Calculated properties

- Cu2Ga2Se3S [No. 5]: an optimally tuned hybrid (PBE-based) tuned SR EXX fraction 25.6 %, WF spread Ω for the orbital used to tune the hybrid 4.12 Å²